Computed values

oxide argyrodite BrLi₆O₅P, +1.5% (001) biaxial strain, out-of-plane dimension fixed by DFT-r2SCAN -> energy relative to the unstrained cell 1.574 meV/atom, mean in-plane stress, positive in tension 2.129 GPa
AlCuGa₄Te₈ (P4̄2m, No. 111), +3% [001] uniaxial strain by mBJ -> calculated band gap 0.65 eV
CuGa₂PSe₂ (I4̄m2, No. 119) by HSE12s -> calculated band gap 1.51 eV
AlGaS₂ (I4/mcm, No. 140) by DFT (LDA) -> energy of formation -0.83 eV per atom